Q: What does r²SCAN on HSE06 geometries give for the complex formed by Al-site B and Al-site Ca in w-AlN (charge 0, spin 1/2, about Cs symmetry, nucleus: N with 3 Al at 1.91 to 1.92 Å, with the most spin) (remark: in a test radical the isotropic part was over 25% off the all-electron value)?
A: The ¹⁴N isotropic hyperfine coupling constant is 47.7 MHz and the ¹⁴N anisotropic hyperfine constant b (A∥ = a + 2b) is 36.4 MHz.

Q: What does r²SCAN on HSE06 geometries give for B on the N site in cubic BN (charge 0, spin 1, about Cs symmetry, nucleus: N with 4 B at 1.56 to 1.57 Å, 2.53 Å from the atom with the most spin, mean of 2 alike) (remark: the ground state is unsure; in a test radical the isotropic part was over 25% off the all-electron value)?
A: The ¹⁴N isotropic hyperfine coupling constant is 5.75 MHz and the ¹⁴N anisotropic hyperfine constant b (A∥ = a + 2b) is 1.59 MHz.